{"formula": "Ru₅Si₄Ti", "sg": "No. 123", "xc": "r2SCAN", "density of states within about 0.4 eV of the Fermi level [states/eV per atom]": 0.230}
{"formula": "Ba4SrCa2", "sg": "R-3m", "case": "Ta substituting for Ca, 25% Ta", "xc": "HSE12s", "density of states within about 0.4 eV of the Fermi level [states/eV per atom]": 1.301}